[HSE06] Y3Sc4N7 (R-3m), neutral Y vacancy (site 1 of 2), 42-atom simulation cell (remark: doubtful: the moment doesn't fit the electron count, so bands are partly filled on this k-mesh): calculated widest gap near the Fermi level = 0.882 eV, calculated gap between filled and empty levels = 0.000 eV, net spin moment of the cell = 1.5 μB, largest spin moment on one atom = 0.434 μB
[HSE06+D3(BJ)] In2Ga2Se3Te (P3m1), neutral Ga-on-In antisite defect (site 1 of 4), 48-atom simulation cell: calculated widest gap near the Fermi level = 1.093 eV, calculated gap between filled and empty levels = 1.093 eV
[r2SCAN] hexagonal MnCoGe (P63/mmc), V substituting for Mn, 1 in 12: density of states within about 0.4 eV of the Fermi level = 0.486 states/eV per atom, spin polarisation near the Fermi level = -9.41 %, net spin moment of the cell = 48.29 μB, largest spin moment on one atom = 3.649 μB
[r2SCAN] BeAg2SiTe4 (I-4): energy of formation = -0.20 eV/atom
[LDA] Sc5ZrRh4 (P4/mmm) (remark: doubtful: it includes the strain energy of another functional's geometry): energy of formation = -0.82 eV/atom
[PBEsol] HfRh2Al5(1 0 0) (I4/mmm), 8.1-Å-thick slab: surface energy = 2.05 J/m2
[PET-OMat-S (machine-learned potential)] Y2AuCuSi2 (P-6m2), Zn at the Cu position, 1/4 substitution: substitution energy = 0.02 eV
[HSEsol] AuCoS2 (P63/mmc): calculated smallest direct gap = 2.225 eV
[LDA+U] A-site-ordered perovskite LaRu4Cu3O12: density of states within about 0.4 eV of the Fermi level = 0.802 states/eV per atom
[HSE06+D3(BJ)] Zr2TaSe6 (R-3), atomically thin sheet, number of layers: 2 (remark: doubtful: the average over energy may be far from the value at the Fermi level itself, and can even change the other way): density of states within about 0.2 eV of the Fermi level = 0.354 states/eV per atom
[r2SCAN] Na2PdNiO4 (P2/m): density of states within about 0.4 eV of the Fermi level = 0.185 states/eV per atom, spin polarisation near the Fermi level = 21.62 %, largest spin moment on one atom = 1.656 μB
[MS-B86bl] Pt3In(1 0 0) (I4/mmm), 8.1-Å-thick slab: density of states within about 0.2 eV of the Fermi level = 0.833 states/eV per atom
[TASK] BeSiSb2(1 1 0) (I-42d), 8.2-Å-thick slab: ionization energy = 4.84 eV
[vdW-DF-cx] RbTlI2 (R-3m), In at the Tl position, 1/7 substitution: calculated widest gap near the Fermi level = 2.729 eV, calculated gap between filled and empty levels = 2.729 eV
[HSE06] Bi3SbS6(1 0 0) (Cmc21), 10.9-Å-thick slab (remark: doubtful: the cells may differ in a second way, such as a distortion that only some of them made, so their differences needn't come from the stated change): ionization energy = 5.67 eV
[r2SCAN] CsPbIBr2 (Cmc21): mean distance from Br to its 2 nearest neighbours = 3.068 Å
[r²SCAN+rVV10] NiSnSb (Pmn21): density of states within about 0.2 eV of the Fermi level = 0.275 states/eV per atom
[r2SCAN] SrY3Zn4 (P4/mmm), neutral Sr vacancy, 32-atom cell, chemical potentials of the pure elements: defect formation energy = 1.81 eV
[PBEsol+DMFT] CrAlF6 (P-31c), Zn at the Al position, 1/6 substitution: largest lasting moment of a d shell in the paramagnet = 2.890 μB, largest instantaneous moment of a d shell = 2.988 μB
[r2SCAN] Pd3PtAu2Zn2 (I4mm): density of states within about 0.4 eV of the Fermi level = 0.284 states/eV per atom, energy of mixing from Pd2AuZn and Pt2AuZn in the P4/mmm structure = -3.925 meV/atom
[r2SCAN] Cd4HgZnS6 (P3m1), neutral Cd interstitial, 36-atom cell, chemical potentials of the pure elements: defect formation energy = 1.30 eV
[r2SCAN] CeCu2Si2, (100) film, about 8 Å thick, with La for the outermost Ce: density of states within about 0.2 eV of the Fermi level = 0.704 states/eV per atom
[HSE06] BaIr2O6 (P-31m), neutral O interstitial, 27-atom cell, chemical potentials of the pure elements (remark: doubtful: it includes the strain energy of another functional's geometry): defect formation energy = 1.30 eV
[PBEsol] Ti3Sn, (110) surface slab, roughly 10 Å in thickness, outermost Sn sites occupied by Si (remark: doubtful): net moment = 0.10 μB/atom